Computed values

## SrRu₂O₆ [#162]
optB88-vdW results
remark: doubtful: the differences between the cells may be largely numerical noise or rounding
lowest optical phonon at the zone centre (negative if imaginary): 94.28 cm⁻¹

## Bi₅SbWO₁₂ [#1], ε_biax = +3% in the (010) plane
r2SCAN results
lowest optical phonon at the zone centre (negative if imaginary): 55.79 cm⁻¹
mean electronic relative permittivity: 5.546
long-wavelength refractive index (mean over directions): 2.355

## SbTe₅ [#10]
PBEsol results
lowest optical phonon at the zone centre (negative if imaginary): 20.19 cm⁻¹

## Mo2TiTe6 [R-3], on the lattice of Hf2TiTe6
r2SCAN+rVV10 results
lowest optical phonon at the zone centre (negative if imaginary): -52.07 cm⁻¹